First-principles data

Compound  Symmetry  Method  Formation energy per atom [eV/atom]
MgMn₂O₈  #164  r2SCAN+rVV10  -1.51
NiRu₂Si₂  #51  DFT-r2SCAN  -0.30